First-principles data

TaNi7 (Fm-3m), neutral Ni_Ta, 32-site supercell
functional: r²SCAN
mean outward NN displacement Δr around the defect: -0.043 Å
maximum host-atom displacement: 0.043 Å

Zn4SSe3 (Cm), neutral V_Se (site 3 of 3), 32-site supercell
functional: r²SCAN
mean outward NN displacement Δr around the defect: -0.281 Å
maximum host-atom displacement: 0.647 Å